DFT results

When TiFe6Ge [P4/mmm] is calculated with DFT (r2SCAN), the spectral reflectance R(λ) at 450 nm is 53 %, the spectral reflectance R(λ) at 550 nm is 50 %, the spectral reflectance R(λ) at 633 nm is 53 % and the spectral reflectance R(λ) at 650 nm is 55 %.
When U2SnN2 [I4/mmm] is calculated with DFT (r2SCAN), the spectral reflectance R(λ) at 450 nm is 41 %, the spectral reflectance R(λ) at 550 nm is 45 %, the spectral reflectance R(λ) at 633 nm is 48 % and the spectral reflectance R(λ) at 650 nm is 47 %.